DFT results

According to CCSD(T)//ωB97X-D3(BJ), the electron-induced heterolytic cleavage SiFBrI → SiFBr⁺ + I⁻ in the gas phase (remark: not checked against measurements) has a reaction threshold energy from thermochemistry at 0 K of 8.16 eV.